OsIr2 (Cmcm), (010) surface
functional: DFT-r2SCAN
surface energy σ: 2.95 J/m2

Ba<sub>2</sub>SrAs<sub>4</sub> (Fdd2, No. 43), (110) surface
functional: r²SCAN+rVV10
surface energy σ: 0.62 J/m2

half-Heusler ZrPdGe, (100) surface
functional: r²SCAN+rVV10
remark: may be polar
surface energy σ: 2.09 J/m2

Ho<sub>2</sub>Ni<sub>12</sub>As<sub>7</sub> (P-6, No. 174), (12-31) surface, NSP calculation
functional: DFT-r2SCAN
surface energy σ: 1.26 J/m2